{"formula": "Fe3O4", "sg": "Fd-3m", "case": "+0.8% biaxial strain in the (110) plane", "xc": "PET-OMat-S (machine-learned potential)", "remark": "not the ground state", "energy relative to the unstrained cell [meV/atom]": 1.241, "mean in-plane stress, positive in tension [GPa]": 2.046}
{"formula": "CsAlSiO4", "sg": "Pna21, no. 33", "case": "shear strain of +2.4% between the [010] and [001] directions", "xc": "MACE-MPA-0 (machine-learned potential)", "energy relative to the unstrained cell [meV/atom]": 1.473, "shear stress [GPa]": 1.149}
{"formula": "WMo3S7Se", "sg": "P3m1", "case": "-4.5% uniaxial strain along [1-100], other dimensions held", "xc": "GFN1-xTB (tight binding)", "remark": "doubtful: it relaxed to a cell whose proportions differ from the given one's by over 8%", "energy relative to the unstrained cell [meV/atom]": 20.11, "uniaxial stress, positive in tension [GPa]": -8.518}
{"formula": "lonsdaleite Si", "case": "uniaxially strained by -1.2% along [1-100]", "xc": "SCC-DFTB (tight binding)", "energy relative to the unstrained cell [meV/atom]": 1.488, "uniaxial stress, positive in tension [GPa]": -1.949}
{"formula": "GaAlSb2", "sg": "P3m1", "case": "+1.5% uniaxial strain along [1-100]", "xc": "PET-OMat-S+D3(BJ) (machine-learned potential)", "energy relative to the unstrained cell [meV/atom]": 1.545, "uniaxial stress, positive in tension [GPa]": 1.135}
{"formula": "Ga5AlAs6", "sg": "C222, no. 21", "case": "(001) plane strained biaxially by +2%, remaining dimensions unchanged", "xc": "PBE", "energy relative to the unstrained cell [meV/atom]": 8.161, "mean in-plane stress, positive in tension [GPa]": 2.642}
{"formula": "Sr2ScTaO6", "sg": "Amm2, no. 38", "case": "shear strain of +5.4% between the [001] and [100] directions", "xc": "SevenNet-l3i5 (machine-learned potential)", "energy relative to the unstrained cell [meV/atom]": 8.151, "shear stress [GPa]": 3.534}
{"formula": "W2SSe3", "case": "sheet, in-plane uniaxial ε = +1%, ⊥ shortest lattice translation", "xc": "Stillinger-Weber (force field)", "energy relative to the unstrained cell [meV/atom]": 1.189, "uniaxial stress, positive in tension [N/m]": 1.234}